| formula | symmetry | system | method | remark | result |
|---|---|---|---|---|---|
| amorphous 2:1:3 indium-gallium-zinc oxide | - | O atom (neighbours Ga at 1.84 Å (which has 4 O), In at 2.01 Å (4 O), In at 2.31 Å (6 O)), no defects, quench #6, broadening = 1 eV, energy calibrated to expt. ZnO peak | r2SCAN with half a core hole | not checked against measurements; a learned potential made the glass | cross section at the 1st of 3 maxima in the O K-edge NEXAFS spectrum 1.01 Mb; oxygen K-edge photoabsorption cross section at peak 2 of 3 0.84 Mb; O K-edge absorption cross section at the 3rd of 3 peaks 0.58 Mb |
| amorphous 2:1:1 indium-gallium-zinc oxide | - | O atom (bonded to 1 In, 1 Ga and 2 Zn; 2.80 Å from the defect) at an O vacancy holding one H (charge -1; as H on metal; the missing O was bonded to 2 In and 1 Ga; nearest metals In at 2.0 Å, In at 2.1 Å, Ga at 2.1 Å, Zn at 2.7 Å and Zn at 3.2 Å) | HSE06 on r2SCAN geometries | such values missed their lab check; a learned potential made the glass; it may ionize in a larger cell; metals trap two of the electrons, and in HSE06 such forms are almost never as stable as charge +1 | ¹⁷O quadrupolar coupling constant C_Q 1.65 MHz |
| alpha-quartz SiO2 | P3221 | B on Si's site next to Ga on Si's site, in its lowest form at each charge | HSE06 | the pair may not be bound; energies and stresses disagree on it; not checked against measurements | pressure derivative of the (-1/-2) level position above the valence-band maximum -13 meV/GPa; shift per unit pressure of the (-1/-2) trap depth measured from the conduction band edge, E_C − E_T 118 meV/GPa |
| bare, unpassivated (111) Cu₂O | - | Ga atom (in C4H10Ga; bonded to 2 C, and to 2 O of the surface) of reacted GaEt3 (split into C4H10Ga (on O) and C2H5CuO (with CuO from the slab, with no bond to the surface)), 0.81 nm⁻² coverage | PBEsol ΔSCF on r2SCAN+rVV10 geometries | not checked against measurements; another termination may be more stable; the surface is metastable, as it has a lower form; includes a rearrangement of the slab; other products may be lower | Ga 2p3/2 core-level binding-energy shift relative to Ga bonded to 3 C in gaseous GaEt3 -0.90 eV |
| Si | Fd3̄m, No. 227 | Ta substituting for Si at the 90° Shockley partial, Burgers vector 1/6⟨112⟩, line along ⟨110⟩, glide plane (111), core structure: glide set, with the single-period reconstruction, one defect per 15.4 Å of line | r²SCAN | - | d_NN(Ta), bulk, q = 0 2.50 angstrom; q_Löwdin(Ta), bulk, defect charge 0 0.65 e; Hirshfeld-projected atomic moment of tantalum in the bulk for defect charge 0 0.65 μ_B; ΔV_rel (bulk, q = 0) 9.9 Å3 |
| TaN | Fm3̄m, No. 225 | self-supporting film (orientation (110), thickness 0.47 nm), 3-atomic-layer film with current flowing along [11̄0] at 300 K | PBEsol on rescaled r2SCAN geometries | not checked against measurements; functionals differ widely on its moments | ballistic conductance per unit width at E − E_F = -0.2 eV 8.07 G₀/nm; ballistic conductance per unit width at E − E_F = -0.1 eV 8.05 G₀/nm; ballistic conductance per unit width at E − E_F = +0.1 eV 6.96 G₀/nm; ballistic conductance per unit width at E − E_F = +0.2 eV 6.35 G₀/nm |
| monoclinic HfO₂ | P2₁/c, No. 14 | defect pair of Si at the Hf position and Si at the Hf position (Si_Hf–Si_Hf), charge -1, spin 1/2, about C1 symmetry, nucleus: O with 1 Si at 1.68 Å and 2 Hf at 2.10 to 2.18 Å, 1.68 Å from the atom with the most spin | DD-PBE0 on HSE06 geometries | this charge is never the stable one | a_iso(¹⁷O) -49.5 MHz; ¹⁷O dipolar hyperfine coupling T (A∥ = a_iso + 2T) -9.65 MHz; ¹⁷O quadrupole coupling constant -2.92 MHz; Voronoi spin population of the atom 0.057 electrons |
| Al/Nb co-substituted Pca2₁ HfO₂ (Al on 6.25% of cation sites, Nb on 6.25% of cation sites) | - | (001) film, equibiaxial strain -2%, one SQS realization (Hf₂₈Al₂Nb₂O₆₄), lowest unconstrained path found for polarization switching in 32 f.u. | r2SCAN+rVV10 | - | average volume per cation in the transition-state structure 31.88 Å3; calculated VBM–CBM gap (at the transition state) 3.56 eV |